DFT results

| compound | space group | system | method | result |
|---|---|---|---|---|
| Ta3W4 | R3 | +4.5% shear strain between [1-100] and [11-20] | DFT (r2SCAN) | mean density of states in a window of roughly ±0.2 eV centred on EF 0.633 states/eV per atom |
| hexagonal K3Bi | P63/mmc | - | PET-OMAD-S+D3(BJ) (machine-learned potential) | C44 4.87 GPa; ν_VRH 0.254; vL (polycrystal) 2.596 km s⁻¹; isotropic aggregate VS 1.492 km s⁻¹; Debye temperature derived from elastic moduli 143.9 K |